GGA-PBEsol run on lateral W diffusion within the coincidence-lattice interface of Ir(111) on Ti-terminated TiN(111), lattices matched 16:13 by surface cells, in-plane rotation 13.9°, TiN lattice strained to fit by 0.8% and 0.8% (remark: the same calculation in r2SCAN missed its lab check; an idealized interface) finished: substitutional tungsten energy relative to the most stable tungsten state there = 0.00 eV
RPBE run on grain-boundary diffusion of W along the (11-21)[1-100] symmetric tilt boundary of hcp Ru (remark: the same calculation in r2SCAN missed its lab check) finished: substitutional tungsten energy relative to the most stable tungsten state there = 0.00 eV, excess energy of the W_Ru–V_Ru defect complex over the most favorable W state there = 1.67 eV